Computed values

Within HSE, Hf-doped wurtzite GaN with Hf on 6.25% of cation sites and charge-compensating vacancies on 2.08% of cation sites (relaxed lattice parameters and positions (zero stress), one Ga44Hf3N48 SQS, no configurational averaging) (remark: not checked against measurements) is found to have a static dielectric constant perpendicular to c at fixed strain of 9.66 and a low-frequency dielectric constant for E ∥ c, clamped cell of 10.99. Within r²SCAN, Al0.75Sc0.25N (wurtzite), Ca content 8.33% and Hf content 8.33% of cation sites (relaxed lattice parameters and positions (zero stress), one Al28Sc12Hf4Ca4N48 SQS, no configurational averaging) is found to have a static dielectric constant perpendicular to c at fixed strain of 9.90 and a low-frequency dielectric constant for E ∥ c, clamped cell of 14.18. AlN (wurtzite), Ca content 8.33% and Zr content 8.33% of cation sites ((0001) film, εxx = εyy = -1%, single SQS cell (Al40Ca4Zr4N48)) was studied in GGA-PBEsol (remark: not checked against measurements), where its static dielectric constant perpendicular to c at fixed strain equals 9.46 and its low-frequency dielectric constant for E ∥ c, clamped cell equals 11.78. Within r²SCAN, AlN (wurtzite), Ca content 16.7% and Ti content 16.7% of cation sites (relaxed lattice parameters and positions (zero stress), one Al32Ca8Ti8N48 SQS, no configurational averaging) is found to have a static dielectric constant perpendicular to c at fixed strain of 10.20 and a low-frequency dielectric constant for E ∥ c, clamped cell of 12.95. Within LDA, GaN (wurtzite), Mg content 8.33% and Ti content 8.33% of cation sites (relaxed lattice parameters and positions (zero stress), one Ga40Mg4Ti4N48 SQS, no configurational averaging) (remark: not checked against measurements) is found to have a static dielectric constant perpendicular to c at fixed strain of 10.49 and a low-frequency dielectric constant for E ∥ c, clamped cell of 12.24. wurtzite Al0.67Sc0.33N with La on 16.7% of the cation sites (stress-free, one quasi-random Al24Sc16La8N48 cell) was studied in HSE, where its static dielectric constant perpendicular to c at fixed strain equals 12.86 and its low-frequency dielectric constant for E ∥ c, clamped cell equals 16.27. AlN (wurtzite), Mg content 25% and Ge content 25% of cation sites (relaxed lattice parameters and positions (zero stress), one Al24Mg12Ge12N48 SQS, no configurational averaging) was studied in LDA, where its static dielectric constant perpendicular to c at fixed strain equals 8.86 and its low-frequency dielectric constant for E ∥ c, clamped cell equals 10.05. wurtzite AlN in which Ca replaces 18.8% of the cations and 6.25% of the N sites are left vacant for charge compensation (relaxed lattice parameters and positions (zero stress), one Al39Ca9N45 SQS, no configurational averaging) was studied in GGA-PBEsol, where its static dielectric constant perpendicular to c at fixed strain equals 10.00 and its low-frequency dielectric constant for E ∥ c, clamped cell equals 15.11. wurtzite Ga0.75Sc0.25N alloyed with Al at 25% of the cation sites (relaxed lattice parameters and positions (zero stress), one Ga24Sc12Al12N48 SQS, no configurational averaging) was studied in r2SCAN+rVV10 (remark: not checked against measurements), where its static dielectric constant perpendicular to c at fixed strain equals 9.92 and its low-frequency dielectric constant for E ∥ c, clamped cell equals 12.37. Within r²SCAN, wurtzite AlN alloyed with Yb at 8.33% of the cation sites (relaxed lattice parameters and positions (zero stress), one Al44Yb4N48 SQS, no configurational averaging) is found to have a static dielectric constant perpendicular to c at fixed strain of 8.25 and a low-frequency dielectric constant for E ∥ c, clamped cell of 10.03. wurtzite GaN alloyed with Yb at 8.33% of the cation sites (relaxed lattice parameters and positions (zero stress), one Ga44Yb4N48 SQS, no configurational averaging) was studied in GGA-PBEsol (remark: not checked against measurements), where its static dielectric constant perpendicular to c at fixed strain equals 10.44 and its low-frequency dielectric constant for E ∥ c, clamped cell equals 11.87. AlN (wurtzite), Mg content 16.7% and Ti content 16.7% of cation sites ((0001) film, εxx = εyy = +3%, single SQS cell (Al32Mg8Ti8N48)) was studied in GGA-PBEsol (remark: not checked against measurements), where its static dielectric constant perpendicular to c at fixed strain equals 10.52 and its low-frequency dielectric constant for E ∥ c, clamped cell equals 15.17. wurtzite GaN alloyed with Lu at 8.33% of the cation sites (relaxed lattice parameters and positions (zero stress), one Ga44Lu4N48 SQS, no configurational averaging) was studied in GGA-PBEsol (remark: not checked against measurements), where its static dielectric constant perpendicular to c at fixed strain equals 10.40 and its low-frequency dielectric constant for E ∥ c, clamped cell equals 11.76. Within r2SCAN+rVV10, GaN (wurtzite), Zn content 16.7% and Hf content 16.7% of cation sites ((0001) film, εxx = εyy = -2%, single SQS cell (Ga32Zn8Hf8N48)) (remark: not checked against measurements) is found to have a static dielectric constant perpendicular to c at fixed strain of 10.36 and a low-frequency dielectric constant for E ∥ c, clamped cell of 12.15. wurtzite Al0.75Sc0.25N alloyed with Y at 8.33% of the cation sites (relaxed lattice parameters and positions (zero stress), one Al32Sc12Y4N48 SQS, no configurational averaging) was studied in r²SCAN, where its static dielectric constant perpendicular to c at fixed strain equals 9.75 and its low-frequency dielectric constant for E ∥ c, clamped cell equals 13.32. wurtzite Al0.83Sc0.17N alloyed with Ga at 16.7% of the cation sites (relaxed lattice parameters and positions (zero stress), one Al32Sc8Ga8N48 SQS, no configurational averaging) was studied in HSE, where its static dielectric constant perpendicular to c at fixed strain equals 8.78 and its low-frequency dielectric constant for E ∥ c, clamped cell equals 10.90. Within LDA, wurtzite AlN alloyed with Sc at 16.7% of the cation sites (relaxed lattice parameters and positions (zero stress), one Al40Sc8N48 SQS, no configurational averaging) is found to have a static dielectric constant perpendicular to c at fixed strain of 8.95 and a low-frequency dielectric constant for E ∥ c, clamped cell of 11.41. Within HSE, GaN (wurtzite), Zn content 4.17% and Ta content 2.08% of cation sites (relaxed lattice parameters and positions (zero stress), one Ga45Zn2TaN48 SQS, no configurational averaging) (remark: not checked against measurements) is found to have a static dielectric constant perpendicular to c at fixed strain of 9.56 and a low-frequency dielectric constant for E ∥ c, clamped cell of 10.76. Within r2SCAN+rVV10, AlN (wurtzite), In content 8.33% and Lu content 8.33% of cation sites (relaxed lattice parameters and positions (zero stress), one Al40In4Lu4N48 SQS, no configurational averaging) is found to have a static dielectric constant perpendicular to c at fixed strain of 8.51 and a low-frequency dielectric constant for E ∥ c, clamped cell of 10.17. Within GGA-PBEsol, AlN (wurtzite), Zn content 8.33% and Ti content 8.33% of cation sites ((0001) film, εxx = εyy = 0%, single SQS cell (Al40Zn4Ti4N48)) (remark: not checked against measurements) is found to have a static dielectric constant perpendicular to c at fixed strain of 9.34 and a low-frequency dielectric constant for E ∥ c, clamped cell of 12.30. Within r²SCAN, wurtzite Al0.67Sc0.33N alloyed with Ga at 50% of the cation sites (relaxed lattice parameters and positions (zero stress), one Ga24Sc16Al8N48 SQS, no configurational averaging) is found to have a static dielectric constant perpendicular to c at fixed strain of 10.39 and a low-frequency dielectric constant for E ∥ c, clamped cell of 13.02. wurtzite GaN alloyed with Sc at 33.3% of the cation sites ((0001) film, εxx = εyy = -2%, single SQS cell (Ga32Sc16N48)) was studied in r2SCAN+rVV10 (remark: not checked against measurements), where its static dielectric constant perpendicular to c at fixed strain equals 10.33 and its low-frequency dielectric constant for E ∥ c, clamped cell equals 12.07. Within GGA-PBEsol, wurtzite AlN doped with Y (25% of all cation sites), with the dopants filling adjacent c-planes in sequence (unstrained Al36Y12N48 supercell) (remark: the cell is held, and may deform if free) is found to have a static dielectric constant perpendicular to c at fixed strain of 11.19 and a low-frequency dielectric constant for E ∥ c, clamped cell of 10.95. Within r2SCAN+rVV10, C/O co-substituted wurtzite-type AlN with anion fractions x_C = 4.17% and x_O = 4.17% (unstrained Al48C2N44O2 supercell) is found to have a static dielectric constant perpendicular to c at fixed strain of 7.96 and a low-frequency dielectric constant for E ∥ c, clamped cell of 9.60.